Simulation summary

1. brookite TiO₂(001) (Pbca, free-standing slab, 6 cation layers), indexed on a 9.2 × 5.4 × 5.1 Å cell, with 1 × (3 O replaced by 2 N) on each face per 50 Å² cell: r2SCAN on r2SCAN+rVV10 geometries (remark: not checked against measurements; these methods wrongly put other TiO2 phases below rutile) E_rel (ref. bulk P42/mnm rutile + free NH₃ + free H₂O, T = 0 K) 639.0 meV per cation, bulk energy of the corresponding polymorph with respect to rutile (P42/mnm) -28.7 meV per cation